compound	space group	theory	energy above hull (E_hull) [meV/atom]	ρ_calc [g/cc]
WBr3Cl	P-1, #2	r²SCAN+U+rVV10	35	5.40